DFT results

## Cu2MgSnSe4 [I-42m]
the Wannier-Mott model (on r2SCAN's masses and permittivity) results
Wannier-Mott exciton radius: 116.3 Å
exciton binding energy in the hydrogenic Wannier model: 0.006 eV

## Mg2CdAs2 [I-42d]
the Wannier-Mott model (on r2SCAN's masses and permittivity) results
Wannier-Mott exciton radius: 65.4 Å
exciton binding energy in the hydrogenic Wannier model: 0.012 eV